* otherwise H-terminated Si(110), reaction GeH3C4H9(g) → GeH2C4H9* + H* (dissociative adsorption) at two bonded surface atoms (bare Si and bare Si), 1.25 nm² surface cell: rev-vdW-DF2//r²SCAN+rVV10 (remark: not checked against measurements) ΔE_ads before reaction (negative if bound) -0.65 eV, E(product, best site found) − E(separated reactants) -2.47 eV
* amorphous SiO2 with 4.1 OH per nm², etch step (*O)3SiF + CF2(g) → (*O)2SiF-CF2-*O (CF2 inserting into the Si-O back bond), at a site with one Si that starts bonded to F at 1.56, O at 1.61, O at 1.62 and O at 1.63 Å, whose 1.61 Å bond breaks, 1.45 nm² cell: HSE06-D3(BJ)//r²SCAN+rVV10 with a CCSD(T) cluster correction (remark: not checked against measurements; one patch of a glass that a learned potential made; one site of one small amorphous model; the surface is metastable, as it has a lower form) energy of adsorption before reaction (negative = favourable) -0.37 eV, ΔE_rxn from isolated reactants to product -0.35 eV